PBE0-D3(BJ)/SMD//B3LYP-D4 predicts that the cleavage of the Zr–O bond by aqueous OH⁻ in the Zr(OH)3-OZr(OH)3 cluster model of ZrO2 (2 more waters included explicitly, 1 mol dm⁻³ etchant, proceeds by hydrolysis) (remark: this method missed its lab check; the change with temperature is unreliable; the metal has fewer neighbors than in many solids, so may react far more easily than its film; the metal may hold too few waters; ωB97M-V's barriers on metals are below measured ones; forms with a further bridge, which can be much lower, were left out) has a log10 of the Eyring rate per bond in s⁻¹ (80 °C, 1 mol/L of etchant) of 6.6.
r2SCAN-D4/SMD//B3LYP-D4 predicts that the Si-N cleavage reaction in the SiN_x wet etch by aqueous HF (model cluster SiF3-NHSiH3) (6 extra explicit H2O, [etchant] = 1 M, associative pathway) (remark: this method missed its lab check; the change with temperature is unreliable; ωB97M-V's Si-N barriers are far below those from measured etch rates) has a log10 of the Eyring rate per bond in s⁻¹ (80 °C, 1 mol/L of etchant) of 6.9.
PBE0-D3(BJ)/SMD//B3LYP-D4 gives rupture of the Si–O linkage of SiH(CH3)2–OSiH3 by aqueous HF accompanied by H3O⁺, as a cluster model of a silylated oxide or low-k film (adduct-free direct pathway, 1 M etchant as a preformed complex, 3 added explicit waters) (remark: this method missed its lab check; the change with temperature is unreliable) a log10 of the Eyring rate per bond in s⁻¹ (80 °C, 1 mol/L of preassociated etchant) of 0.5.
PBE0-D3(BJ)/SMD//B3LYP-D4 gives the aqueous cleavage of the W-O bond of WO2(OH)-OWO2OH (a cluster model of WO3) by OH⁻ (6 further explicit waters, etchant at 1 mol/L, hydrolysis) (remark: this method missed its lab check; the change with temperature is unreliable; the metal has fewer neighbors than in many solids, so may react far more easily than its film; the metal may hold too few waters; ωB97M-V's barriers on metals are below measured ones; forms with a further bridge, which can be much lower, were left out) a log10 of the Eyring rate per bond in s⁻¹ (80 °C, 1 mol/L of etchant) of 6.2.
r2SCAN-D4/SMD//B3LYP-D4 predicts that the aqueous cleavage of the Si-Si bond of SiH2(SiH3)-SiH3 (a cluster model of silicon) by F⁻ (4 further explicit waters, etchant at 1 mol/L, associative path) (remark: this method missed its lab check; the change with temperature is unreliable) has a log10 of the Eyring rate per bond in s⁻¹ (80 °C, 1 mol/L of etchant) of -4.9.
ωB97M-V/C-PCM//B3LYP-D4 predicts that the aqueous oxidation of the Ge-H bond of Ge(GeH3)3-H (a cluster model of germanium) by H2SO5 (3 further explicit waters, etchant at 1 mol/L, its parts already together, one-step oxidation) (remark: this method missed its lab check; the change with temperature is unreliable; B3LYP-D4 and ωB97M-V disagree, so the saddle may be misplaced; probably too high, as this functional overestimates saddles with a long O-O bond; ωB97M-V's barriers for Ge and SiGe are far above those from measured etch rates) has a log10 of the Eyring rate per bond in s⁻¹ (80 °C, 1 mol/L of preassociated etchant) of -10.5 and a log10 of the Eyring rate per bond in s⁻¹ (130 °C, 1 mol/L of preassociated etchant) of -8.7.
ωB97M-V/C-PCM//B3LYP-D4 gives the aqueous cleavage of the Si-N bond of Si(NH2)(OH)2-NHSiH3 (a cluster model of silicon nitride) by H2F3⁻ (3 further explicit waters, etchant at 1 mol/L, associative path) (remark: this method missed its lab check; the change with temperature is unreliable; probably overstates the barrier, as another protonated group would leave first; ωB97M-V's Si-N barriers are far below those from measured etch rates) a log10 of the Eyring rate per bond in s⁻¹ (80 °C, 1 mol/L of etchant) of 6.4.
DLPNO-CCSD(T)/CBS//B3LYP-D4 plus ωB97M-V/SMD solvation predicts that the splitting of the silicon model compound Si(OH)3-SiH2SiH3 at the Si-Si bond by HF in water (3 extra explicit H2O, [etchant] = 1 M, associative pathway) (remark: this method missed its lab check; the change with temperature is unreliable) has a log10 of the Eyring rate per bond in s⁻¹ (80 °C, 1 mol/L of etchant) of 0.2.
LC-ωPBE-D3(BJ)/SMD//B3LYP-D4 gives the aqueous oxidation of the Si-Sb bond of SiH2(OH)-SbH2 (a cluster model of antimony-doped silicon) by peracetic acid with HF (3 extra waters included explicitly, relative to the preassociated etchant at 1 M, single-step oxidation path) (remark: this method missed its lab check; the change with temperature is unreliable) a log10 of the Eyring rate per bond in s⁻¹ (80 °C, 1 mol/L of preassociated etchant) of 0.4.
r2SCAN-D4/SMD//B3LYP-D4 gives Ti–O bond cleavage in Ti(OH)3-OTi(OH)3 (a cluster model of TiO2) by Cl⁻ in aqueous solution (pathway with the entering group first bound to the metal, at 1 M etchant with 3 more explicit waters) (remark: this method missed its lab check; the metal has fewer neighbors than in many solids, so may react far more easily than its film; the metal may hold too few waters; ωB97M-V's barriers on metals are below measured ones; forms with a further bridge, which can be much lower, were left out) a log10 of the Eyring rate per bond in s⁻¹ (25 °C, 1 mol/L of etchant) of 0.9.
LC-ωPBE-D3(BJ)/SMD//B3LYP-D4 predicts that In–P bond oxidation in In(OH)2(H2O)-PH2 (InP cluster model) by aqueous H2O2 (etchant conc. 1 M, multistep oxidation, 0 extra explicit H2O) (remark: this method missed its lab check; the change with temperature is unreliable; B3LYP-D4 and ωB97M-V disagree, so the saddle may be misplaced; the metal has fewer neighbors than in many solids, so may react far more easily than its film; the metal may hold too few waters; ωB97M-V's barriers on metals are below measured ones) has a log10 of the Eyring rate per bond in s⁻¹ (80 °C, 1 mol/L of etchant) of -9.7.
ωB97M-V/C-PCM//B3LYP-D4 gives the aqueous cleavage of the Si-Si bond of Si(OH)-Si at a corner of a ten-atom cage cut from silicon and capped with H, as on a (111) face (a cluster model of silicon) by F⁻ with NH4⁺ (3 further explicit waters, etchant at 1 mol/L, its parts already together, associative path) (remark: this method missed its lab check; the change with temperature is unreliable) a log10 of the Eyring rate per bond in s⁻¹ (80 °C, 1 mol/L of preassociated etchant) of 1.3.
r2SCAN-D4/SMD//B3LYP-D4 predicts that Si–O bond scission in Si(OH)F2-OSiH3, a molecular model of SiO2, via acidic hydrolysis with H3O⁺ in water (+1 explicit H2O, [etchant] = 1 M, associative route) (remark: this method missed its lab check; the change with temperature is unreliable; with so few waters the barrier may be far off) has a log10 of the Eyring rate per bond in s⁻¹ (80 °C, 1 mol/L of etchant) of -3.9 and a log10 of the Eyring rate per bond in s⁻¹ (160 °C, 1 mol/L of etchant) of -2.3.
LC-ωPBE-D3(BJ)/SMD//B3LYP-D4 gives aqueous Si-O scission with HF as the etching species (Si(OH)3-OSi(OH)2F cluster for SiO2) (3 extra explicit H2O, [etchant] = 1 M, associative pathway) (remark: this method missed its lab check; the change with temperature is unreliable) a log10 of the Eyring rate per bond in s⁻¹ (80 °C, 1 mol/L of etchant) of 3.8.
ωB97M-V/C-PCM//B3LYP-D4 gives the cleavage of the In–N bond by aqueous HF2⁻ in the In(OH)2(H2O)-NHIn(OH)2(H2O) cluster model of InN (pathway with the entering group first bound to the metal, at 1 M etchant with 3 more explicit waters) (remark: this method missed its lab check; the change with temperature is unreliable; the metal has fewer neighbors than in many solids, so may react far more easily than its film; the metal may hold too few waters; ωB97M-V's barriers on metals are below measured ones; forms with a further bridge, which can be much lower, were left out) a log10 of the Eyring rate per bond in s⁻¹ (80 °C, 1 mol/L of etchant) of 4.3.
ωB97M-V/C-PCM//B3LYP-D4 predicts that the Si–F bond-breaking reaction in the aqueous acid hydrolysis of Si(OH)3-F by H3O⁺ (2 extra explicit H2O, [etchant] = 1 M, associative pathway) (remark: this method missed its lab check; the change with temperature is unreliable; probably too high, as the hydronium must stay beside the bond) has a log10 of the Eyring rate per bond in s⁻¹ (80 °C, 1 mol/L of etchant) of -1.5 and a log10 of the Eyring rate per bond in s⁻¹ (160 °C, 1 mol/L of etchant) of -0.3.